Calculated properties

DFT-r2SCAN run on In-doped Rh Σ5 (210)[001] symmetric tilt grain boundary (fcc), replacing the most tightly squeezed rhodium atom, one solute atom for every 0.81 nm² (remark: this method missed its lab check) finished: energy of the segregated solute minus that of the solute on a substitutional site in bulk Rh = -0.13 eV
r2SCAN+rVV10//rev-vdW-DF2 run on hfac (hexafluoroacetylacetonate) H-loss step Ir(hfac)(CO)2* → Ir(CF3C(O)CC(CF3)O)(CO)2* + H* on Ir(211) precovered with 7.7 CO per nm², 1.82 nm² cell, hfac: hexafluoroacetylacetonate (remark: the same calculation in rev-vdW-DF2 missed its lab check on clean surfaces' barriers) finished: energy of the activated complex relative to the reactant in the gas phase = -0.82 eV, TS energy shift, covered minus clean surface, gas-referenced = 2.63 eV
CCSD(T)//ωB97X-D3(BJ) run on neutral Cl loss channel in DEA to gaseous GeCl4(NH3) leaving GeCl3(NH3)⁻ as a loosely bound complex (remark: not checked against measurements) finished: thermodynamic energy threshold E_thr at 0 K = -0.18 eV
LAK on r2SCAN geometries run on Be-doped Ge (Fd-3m, 6.8×10²⁰ cm⁻³, 1.56 at.% substitutional Be), periodic neutral impurities, r2SCAN lattice of the undoped host, spin-orbit coupling neglected, conduction band minimum taken at the L point (remark: not checked against measurements) finished: valence band maximum minus Fermi energy for the pristine crystal with an equal number of holes in the rigid-band picture = 0.486 eV, rigid-band density of states at the Fermi level of the undoped host at the same hole concentration = 4.9e+21 per eV per cm³
r2SCAN-D4/SMD//B3LYP-D4 with 12 explicit outer waters run on the aqueous equilibrium [Sn(C2H3N3)(H2O)3]²⁺ + C2H3N3 ⇌ [Sn(C2H3N3)2(H2O)3]²⁺, ligand, in any protonation state: 1,2,4-triazole (remark: the same calculation in ωB97M-V/SMD missed its lab check; the method's mean absolute error on like measurements is 2.9 log units) finished: binding constant expressed as log10 K at 25 °C = -1.1
PBEsol on HSE06 geometries run on zircon (ZrSiO4), Al_Si–Vac_O center, charge 0, spin 1/2, about Cs symmetry, nucleus: Zr with 7 O at 2.09 to 2.23 Å, 3.07 Å from the atom with the most spin finished: ⁹¹Zr quadrupole coupling constant C_Q = -36.1 MHz, spin density integrated over the atom's Voronoi cell = 0.118 electrons
ωB97M-V/C-PCM//B3LYP-D4 run on aqueous-phase scission of the indium–arsenic bond in In(OH)2(H2O)-AsH2 (a molecular model for InAs) by the OH⁻ ion, hydrolysis in 1 M etchant with 3 extra explicit solvent waters (remark: this method missed its lab check; includes the metal's uptake of water; the metal may hold too few waters) finished: ΔG(TS1) relative to the separated reactants, In-As bond breaking, 25 °C = 37.1 kJ mol⁻¹
PBEsol ΔSCF on r2SCAN+rVV10 geometries run on dehydrated a-SiO2 surface carrying free OH groups (1.4 per nm²) alongside strained, exposed Si atoms, Zr atom (bonded to 4 N, and to O of the surface) of intact adsorbed Zr(NEtMe)4, surface concentration Γ = 0.69 nm⁻² (remark: not checked against measurements; one small patch, and a learned potential made the glass; the surface is metastable, as it has a lower form; at best metastable, as a reacted form is lower; less sure for a transition metal in a compound) finished: core-level Zr 3d5/2 binding-energy shift (relative to Zr bonded to 4 N in gaseous Zr(NEtMe)4) = 0.97 eV
RPBE//r2SCAN+rVV10 run on hydroxylated monoclinic HfO2(-111) with 2.3 terminal OH, 2.3 bridging OH and 2.3 H2O per nm², reaction O-H* + ZrCp(NMe2)3 → O-Zr(C5H5)(NMe2)2* + HNMe2 (first ligand exchange), surface cell area 1.31 nm² (remark: not checked against measurements) finished: E_ads before reaction (negative = bound) = 0.57 eV, E(separated products) − E(separated reactants) = -0.25 eV, E_rxn with the gaseous product still adsorbed, relative to the separated reactants = 0.98 eV
DFT-r2SCAN run on P at the coincidence interface of Ru(0001) with Ti(0001), substituting on the most open Ru site, one solute atom per 1.01 nm², matched at 16:13 surface cells, rotated by 13.9°, Ti strained by 2.2% and 2.2% (remark: not checked against measurements; an idealized interface, with no sites tried inside the Ti; a lower structure may exist) finished: energy of the segregated solute minus that of the solute on a substitutional site in bulk Ru = -1.65 eV
r2SCAN ΔSCF on r2SCAN+rVV10 geometries run on hydroxylated monoclinic ZrO2(-111), with 4.5 bridging OH per nm², C atom (bonded to H, 2 C and Hf; C-C 1.46 Å, C-Hf 2.42 Å) of intact adsorbed HfCp2Cl2, coverage 0.75 per nm² (remark: not checked against measurements; partly dissociated, with a bond stretched by over 18%; at best metastable, as a reacted form is lower; a bond of the surface opens) finished: core-level C 1s binding-energy shift (relative to C bonded to H, 2 C and Hf in gaseous HfCp2Cl2) = -2.42 eV, initial-state part of the C 1s shift (relative to C bonded to H, 2 C and Hf in gaseous HfCp2Cl2) = -1.26 eV, final-state (screening) part of the C 1s shift (relative to C bonded to H, 2 C and Hf in gaseous HfCp2Cl2) = -1.16 eV
collision-limit rate theory on r2SCAN-D4//ωB97X-D3(BJ) run on the gas-phase protolysis Ti(NH2)F3 + NH3 → Ti(NH2)2F2 + HF (remark: the same calculation in ωB97M-V missed its lab check on rates; no saddle was found, and the real rate may be far lower) finished: log10 rate constant (upper bound, cm3 molecule-1 s-1, 100 °C, high-P limit) = -24.4, log10 rate constant (upper bound, cm3 molecule-1 s-1, 200 °C, high-P limit) = -21.1, log10 rate constant (upper bound, cm3 molecule-1 s-1, 300 °C, high-P limit) = -19.0, log10 rate constant (upper bound, cm3 molecule-1 s-1, 400 °C, high-P limit) = -17.5
PBEsol ΔSCF on r2SCAN+rVV10 geometries run on bare (10-10)-oriented β-Si3N4 surface, O atom (bonded to C, and to Si of the surface) of intact adsorbed acetic acid, surface concentration Γ = 0.76 nm⁻² (remark: not checked against measurements; at best metastable, as a reacted form is lower; a bond of the surface opens) finished: E_B(O 1s) − E_B(O 1s, O bonded to C in AcOH gas) = -1.25 eV
DFT-HSE06 run on Fe on Si's site near the interface of pseudomorphic Si0.75Ge0.25 on Si(001), 2.1 Å into the Si0.75Ge0.25 from interface 1, at a site bonded to 4 Si (remark: one site in one model) finished: net spin polarization N↑ − N↓ in charge state 0 = 4 Bohr magnetons, d(Fe–Si), shortest bond of the Fe atom, q = 0 = 2.391 angstrom, IAO charge of the Fe atom, charge state 0 = 0.95 e, highest Hirshfeld atomic spin density, on Fe, q = 0 = 3.47 Bohr magnetons
DFT-HSE06 run on CH on Se's site in free-standing monolayer PdSe2 (pentagonal) (remark: a hybrid suits the metal reservoir poorly; not checked against measurements) finished: formation energy when neutral (from graphite, H2 gas and solid Se) = 3.25 eV
DFT-HSE06 run on ZnMgSe2 [P-4m2], Pd_Mg, atomically ordered alloy finished: ZPL energy for hole capture by the -1 charge state = 1.60 eV, relaxation energy for hole capture in charge state -1 = 0.28 eV, mean phonon energy of the q → q + 1 hole-capture transition with q = -1 = 25 meV, lower bound on the Huang–Rhys factor S for hole capture in charge state -1 = 11.6, classical hole capture barrier (q = -1) = 1.51 eV, luminescence peak if a centre of charge -1 captures a hole radiatively = 1.31 eV
DFT-HSE06 run on HZO (HfZrO4) [Pc], Si_Hf, net spin moment: 0 μB for charge 0, 1 μB for charge -1, metastable defect configuration for charge -1 (remark: it has rearranged away from the named sites) finished: (−/0) level relative to the valence band maximum = 5.26 eV, (−/0) level's depth below the conduction band minimum = 0.35 eV
DFT-r2SCAN run on In-Ga-Zn oxide (amorphous, 4:1:1 metal atomic ratio), Zn atom (neighbours O at 1.92, 1.97, 2.02 and 2.03 Å; nearest metal In at 2.91 Å; 1.92 Å from the defect) at an O vacancy (charge +2; the missing O was bonded to 2 In and 1 Zn; nearest metals Zn at 1.9 Å, In at 1.9 Å, In at 2.3 Å, In at 3.1 Å and In at 3.2 Å) (remark: not checked against measurements; a learned potential made the glass; without the cell's charged background, about 0.2 eV higher per unit of positive charge; with the core hole its sign may differ) finished: initial-state Zn 1s core-level binding energy shift relative to the Zn average in the defect-free film = 0.25 eV, initial-state ΔBE(Zn 1s) vs. the same atom without the defect = 0.31 eV
DFT-r2SCAN run on Ru [P63/mmc], cleavage through a sheet of Nb on Ru sites in the (0001) plane, 3.95 Nb per nm² or 1 per 4 primitive cells of the plane, neutral cell, cut between atomic planes 2.13 Å apart finished: normal traction T_n at rigid opening δ = 0.25 Å = 30.6 GPa, normal traction T_n at rigid opening δ = 0.45 Å = 37.5 GPa, normal traction T_n at rigid opening δ = 0.55 Å = 38.1 GPa, normal traction T_n at rigid opening δ = 0.65 Å = 37.7 GPa, normal traction T_n at rigid opening δ = 0.9 Å = 33.7 GPa, normal traction T_n at rigid opening δ = 1.4 Å = 21.8 GPa
r2SCAN with semicore states run on amorphous oxide of In and Zn in the atomic ratio 2:1, 96 O atoms, undefected host, quenched structure no. 8 (remark: such values missed their lab check; a learned potential made the glass) finished: absolute oxygen-17 quadrupolar coupling C_Q averaged over all oxygen atoms = 2.82 MHz, mean abs(C_Q) of ¹⁷O (23 sites, O–metal CN = 3) = 4.49 MHz, mean abs(C_Q) of ¹⁷O (73 sites, O–metal CN = 4) = 2.30 MHz
RPBE on r2SCAN geometries run on Si(111):H (1 H on each outermost Si), one impact of a neutral 50 eV Ar atom, impinging along the normal, aimed 0.1 Å from the highest Si, with the line 0.10 Å from an H atom 1.5 Å over the top and 0.10 Å from an Si atom in the top level, surface at 0 K, at maximum projectile force (remark: not checked against measurements; one trajectory, not a mean) finished: potential energy U, with U = 0 for the slab at rest and the projectile infinitely far away = 12.96 eV
TASK on r2SCAN+rVV10 geometries run on polar Pca2_1 HfO2(001) slab between the Ti faces of two TiN(111) electrodes shorted together, 8 cation planes thick, rock-salt TiN strained to fit the film, abrupt single-domain model, polarization counted from cubic fluorite, with 1 O removed for each outermost cation at its top interface, polarized away from the top interface (remark: not checked against measurements) finished: top-contact Schottky barrier for electrons minus that of the stoichiometric contact = 0.25 eV
r2SCAN + transition-state theory with a kT/h prefactor run on an N vacancy near the interface of Al2O3 on Al0.25Ga0.75N(0001), 0.9 Å into the Al0.25Ga0.75N from interface 2, the N face, (000-1), of Al0.25Ga0.75N against Al2O3, total charge +2, reaction: H in the N vacancy → the vacancy + H on a nearby anion (remark: one path at one site in one model; not checked against measurements) finished: lg(k_f/s⁻¹), ZPE-corrected, at 125 °C = -11.8, lg(k_f/s⁻¹), ZPE-corrected, at 400 °C = -1.5
r2SCAN ΔSCF on r2SCAN+rVV10 geometries run on clean Cu(100), surface Cu atom (bonded to 8 Cu, and to F of the adsorbate; 0.1 Å above the adsorbate-free surface's top heavy atom; one of 2 alike) beside adsorbed atomic F, surface concentration Γ = 0.99 nm⁻² (remark: its lab check passed, but had no case like this) finished: BE(Cu 2p3/2) relative to the Fermi edge with single-line experimental calibration = 932.17 eV, Cu 2p3/2 chemical shift referenced to the substrate's own Cu 2p3/2 line = -0.64 eV, Cu 2p3/2 CLS in the initial-state approximation, relative to the substrate peak = -0.71 eV, final-state contribution to the Cu 2p3/2 core-level shift relative to the substrate peak = 0.07 eV